{"compound": "α-Fe2O3", "space_group": "R-3c", "experiment": "formation enthalpy = -824.2 kJ/mol, or -1.708 eV/atom (haematite, 298.15 K)", "method": "r2SCAN+U+rVV10", "E_f [eV atom⁻¹]": -1.72}
{"compound": "Hg3Ti5Br4Cl6", "space_group": "Cm", "method": "rev-vdW-DF2", "E_f [eV atom⁻¹]": -1.21}
{"compound": "AlGa2S4", "space_group": "R-3m", "system": "spin polarization neglected", "method": "r2SCAN+rVV10", "E_f [eV atom⁻¹]": -0.94}
{"compound": "ordered CsK1.5Li1.5Ba0.5Ca0.5NiAs2S2", "space_group": "P-1", "method": "r2SCANh", "E_f [eV atom⁻¹]": -1.16}
{"compound": "BeCs2O2", "space_group": "I4/mmm", "method": "r2SCAN", "E_f [eV atom⁻¹]": -1.86}
{"compound": "NiPr4Sb4", "space_group": "P-4m2", "method": "r2SCAN", "E_f [eV atom⁻¹]": -1.26}
{"compound": "Ca2Rh12As7", "space_group": "P-6", "method": "r2SCAN+rVV10", "E_f [eV atom⁻¹]": -0.71}
{"compound": "IrMo3O12Sc", "space_group": "R-3", "method": "r2SCAN+U", "E_f [eV atom⁻¹]": -2.07}
{"compound": "ScSF", "space_group": "P42/mmc", "method": "r2SCAN", "E_f [eV atom⁻¹]": -3.10}
{"compound": "Ta15V2In2", "space_group": "P4/mmm", "method": "r2SCAN", "E_f [eV atom⁻¹]": 0.03}
{"compound": "AlGa2Y", "space_group": "P-3m1", "method": "r2SCAN", "E_f [eV atom⁻¹]": -0.50}
{"compound": "AgAsS2", "space_group": "R-3", "method": "r2SCAN+rVV10", "E_f [eV atom⁻¹]": -0.07}
{"compound": "IrAu7Zn8Sn8", "space_group": "P-42m", "method": "r2SCAN", "E_f [eV atom⁻¹]": -0.17}
{"compound": "Pd3W", "space_group": "P63/mmc", "system": "spin polarization neglected", "method": "r2SCAN", "E_f [eV atom⁻¹]": 0.06}
{"compound": "AlCuP4Sn2", "space_group": "I-4", "method": "r2SCAN", "E_f [eV atom⁻¹]": -0.28}
{"compound": "NiPt2V", "space_group": "Pmmn", "method": "r2SCAN", "E_f [eV atom⁻¹]": -0.50}
{"compound": "C6Mo2Si2Zr5", "space_group": "P63/mmc", "method": "r2SCAN", "E_f [eV atom⁻¹]": -0.67}
{"compound": "ordered Mg0.5Cd0.5SiP2", "space_group": "I-4", "method": "r2SCANh", "E_f [eV atom⁻¹]": -0.42}
{"compound": "AuClMg2O2", "space_group": "R-3m", "method": "r2SCAN", "E_f [eV atom⁻¹]": -1.98}
{"compound": "AcLaN2", "space_group": "Pc", "method": "r2SCAN+rVV10", "E_f [eV atom⁻¹]": -1.47}
{"compound": "Ba2SiSe4", "space_group": "Pnma", "method": "r2SCAN+rVV10", "E_f [eV atom⁻¹]": -1.70}
{"compound": "YGe2VTe6", "space_group": "Fdd2", "method": "r2SCAN", "E_f [eV atom⁻¹]": -0.51}
{"compound": "Al4N12ReW5", "space_group": "Amm2", "method": "r2SCAN", "E_f [eV atom⁻¹]": -0.87}
{"compound": "MgN2Ti", "space_group": "Fdd2", "method": "r2SCAN", "E_f [eV atom⁻¹]": -1.53}